Calculations on (S4N4)(SF2)4 [I-4] with r²SCAN+D4 yield a ΔHf of -0.44 eV/atom. Calculations on chromium dioxide [C2/m] with DFT (r2SCAN) yield a ΔHf of -2.15 eV/atom. In the lab, CrO2 (P42/mnm) shows a formation enthalpy of -598 kJ/mol (298 K). Calculations on K2Fe6O9 [P-1] with r²SCAN+U yield a ΔHf of -1.64 eV/atom. Calculations on CsFeMo2O8 [P-3] with r²SCAN+U yield a ΔHf of -2.00 eV/atom. With DFT-PBE, we obtain for Li3PS4 [I-43m] a ΔHf of -0.87 eV/atom. Calculations on Ta4C3Sb2 [P-3m1] (treated as non-magnetic) with r²SCAN+rVV10 yield a ΔHf of -0.49 eV/atom. Calculations on LiSrN2 [Amm2] with DFT (r2SCAN) yield a ΔHf of -0.43 eV/atom. With r²SCAN+U, we obtain for Pb4Mn3AlO4(BO3)4 [P-1] a ΔHf of -2.25 eV/atom. With DFT (r2SCAN), we obtain for CdPtF4 [I4/mcm] a ΔHf of -1.79 eV/atom. With DFT (r2SCAN), we obtain for RbTiO2 [I-42d] a ΔHf of -2.50 eV/atom. With r²SCAN+rVV10, we obtain for lutetium tellurate [P42/mnm] a ΔHf of -2.77 eV/atom. With r²SCAN+U+rVV10, we obtain for K2MnF4 [I4/mmm] a ΔHf of -3.01 eV/atom. Calculations on La2Ni6Zn11 [R32] with DFT (r2SCAN) yield a ΔHf of -0.29 eV/atom. Calculations on TiNb3Re4C2 [P4mm] with DFT (r2SCAN) yield a ΔHf of -0.42 eV/atom. With DFT (r2SCAN), we obtain for LiTiO2 [Fd-3m] a ΔHf of -2.83 eV/atom. With DFT (r2SCAN), we obtain for La2Mn2I [P63/mmc] a ΔHf of -0.52 eV/atom. Calculations on RaB3O5Cl [P-421m] with DFT (r2SCAN) yield a ΔHf of -2.66 eV/atom. With DFT (r2SCAN), we obtain for HfCo3 [Fm-3m] a ΔHf of -0.08 eV/atom. Calculations on (C5H6S4Br)2(Br2)(Br3)2 [P-1] with r²SCAN+D4 yield a ΔHf of 0.00 eV/atom. Calculations on Sc2ZrAs2Se2 [R3m] with r²SCAN+rVV10 yield a ΔHf of -1.56 eV/atom. Calculations on K2Au7Zn3 [P-6m2] with DFT (r2SCAN) yield a ΔHf of -0.27 eV/atom. With DFT (r2SCAN), we obtain for La3Sn4 [Cmcm] a ΔHf of -0.86 eV/atom. Calculations on SrLaCuCoO5 [Pmm2] with DFT (r2SCAN) yield a ΔHf of -2.25 eV/atom. Calculations on VMoO4F2 [P-1] with r²SCAN+rVV10 yield a ΔHf of -2.49 eV/atom.